RuBO3 in R-3c
functional: r²SCAN
bulk modulus: 229 GPa

Bi2Rh in P31m
functional: GGA-PBEsol
bulk modulus: 56 GPa

Ba2NiO3 in Immm
functional: r²SCAN
bulk modulus: 100 GPa

Sn5Te6 in C2/m
functional: r²SCAN
bulk modulus: 35 GPa

Ta6B4C5 in C2/m
functional: r²SCAN
bulk modulus: 319 GPa

Be2Pt3Th in P6/mmm
functional: r²SCAN
bulk modulus: 186 GPa

TaBa2N3 in C2/c
functional: r²SCAN
bulk modulus: 66 GPa

Ag32SbO16N15S8 in P1
functional: r²SCAN
bulk modulus: 60 GPa

Pb2OsO6 in Fm-3m
functional: r²SCAN
bulk modulus: 78 GPa

Mg10VO12 in C2
functional: r2SCAN+U
bulk modulus: 154 GPa

Pt6IrNi3B in Cmcm
functional: r²SCAN
bulk modulus: 233 GPa

β-GaS in P63/mmc
functional: r2SCAN+rVV10
bulk modulus: 36 GPa
experiment: bulk modulus = 37 GPa

Pd6InBi11 in Pmm2
functional: r²SCAN
bulk modulus: 81 GPa

ZrHfO4 in P21/c
functional: r²SCAN
bulk modulus: 217 GPa

Lu2Ba3O5I2 in I4/mmm
functional: r²SCAN
bulk modulus: 33 GPa

GaMgI3 in Pnma
functional: r²SCAN
bulk modulus: 11 GPa

V4Mn5Co in C2/m
functional: r²SCAN
bulk modulus: 112 GPa

MgHfB4 in Immm
functional: r²SCAN
bulk modulus: 204 GPa

ErScBi2 in P-3m1
functional: r2SCAN+rVV10
bulk modulus: 63 GPa

CuIn31P31At in Cm
functional: r2SCAN+rVV10
bulk modulus: 68 GPa

Y2BiO2 in I4/mmm
functional: r2SCAN+D4
bulk modulus: 78 GPa

Nb8Sr3CsO16 in Pm
functional: r²SCAN
bulk modulus: 143 GPa

Hf5InLa3Se3S10 in Fmm2
functional: r²SCAN
bulk modulus: 50 GPa

Pt21Mn6Th in R-3
functional: r²SCAN
bulk modulus: 216 GPa